DFT results

At the HSE06+D3 level, ZrSe₃ (space group P2₁/m) shows a theoretical VBM–CBM gap of 1.13 eV. When it is measured, the optical gap is 1.2 eV (ZrSe3 type, optical absorption). According to BEEF-vdW, PdTl2F6 (space group P-3m1) has a θD from the mean sound velocity of 117.6 K. According to PET-OMat-S (machine-learned potential), Nb₇Co (space group Im3̄m) has a min. optical phonon freq. at Γ (imag. as negative) of 71.02 1/cm. At the EAM (force field) level, Co2Cu5Al (space group R-3m) shows a shear modulus (VRH average) of 36.20 GPa, a VRH Young's modulus of 96.86 GPa, an elastic tensor component C11 of 166.8 GPa, an elastic tensor component C12 of 73.69 GPa, an elastic tensor component C13 of 53.09 GPa and an elastic tensor component C33 of 204.3 GPa. According to DFT-PBEsol, HoSb₂O₄Cl (space group P4/mmm) has a cell volume per atom of 15.2 Å³/atom. At the DFT-HSE06 level, Pt₃Cu₄Sn (space group C2/m) (remark: doubtful: it includes the strain energy of another functional's geometry) shows a formation energy of -0.29 eV atom⁻¹. At the DFT-PBEsol level, CrFeRhGe (space group F4̄3m) shows a density of states within about 0.2 eV of the Fermi energy of 1.084 states/eV per atom, an average vF of 1.411 10⁵ m/s, a spin polarization ratio near the Fermi energy of 97.78 % and a maximum spin magnetic moment on a single atom of 2.175 μB. According to DFT-r2SCAN, Ti₂Co₄GaAl (space group P4/mmm) has a density of states within about 0.2 eV of the Fermi energy of 0.289 states/eV per atom, a spin polarization ratio near the Fermi energy of 94.51 % and a maximum spin magnetic moment on a single atom of 0.870 μB. At the DFT-r2SCAN level, Zr₂Ge (space group P4/nmm) shows a cell volume per atom of 20.2 Å³/atom. At the MS1 level, Mn₃Co₄ (space group I4/mmm) shows a density of states within about 0.2 eV of the Fermi energy of 0.762 states/eV per atom, a spin polarization ratio near the Fermi energy of 42.24 % and a maximum spin magnetic moment on a single atom of 3.250 μB. According to PET-OMAD-S (machine-learned potential), InGaBi2 (space group I-42d) (+3.6% biaxial strain in the (001) plane, other dimensions held) has a strain energy per atom of 20.76 meV per atom and a mean in-plane stress σ∥ (positive = tensile) of 2.494 GPa. At the vdW-DF2 level, CaZnO₂ (space group Pmmn) (biaxially strained by +1.2% in the (001) plane) shows an electron effective mass of 0.33 m_0.